r2SCAN on HSE06 geometries predicts that Si on In's site next to interstitial H in zinc-blende InP (F-43m) (charge +1, spin 1/2, about C3v symmetry, nucleus: In with 4 P at 2.54 to 2.55 Å, 2.55 Å from the atom with the most spin, mean of 3 alike) (remark: this charge is never the stable one; the isotropic part lacks core polarization; in a test radical the isotropic part was over 25% off the all-electron value) has an isotropic ¹¹⁵In hyperfine coupling a of -43.4 MHz and an axial ¹¹⁵In hyperfine coupling b (A∥ = a + 2b) of -2.12 MHz.
r2SCAN on HSE06 geometries predicts that the F_i-Mo_In associate in bixbyite In2O3 (charge +1, spin 1/2, on the In site with 6 O at a mean 2.19 Å, about C1 symmetry, nucleus: In with 6 O at 2.12 to 2.25 Å, 3.37 Å from the atom with the most spin) (remark: the isotropic part lacks core polarization) has an isotropic ¹¹⁵In hyperfine coupling a of 127 MHz and an axial ¹¹⁵In hyperfine coupling b (A∥ = a + 2b) of 2.35 MHz.